r2SCAN+SOC gives the (111) surface plane of cubic MgPt₃ [Pm3̄m, #221] (6.8 Å thick film) a computed E_gap of 0.00 eV.
HSE06 gives a (112̄0)-cut slab of Fe₃CoNi (approx. thickness 7 Å, Al instead of the outermost Fe) a computed E_gap of 0.00 eV.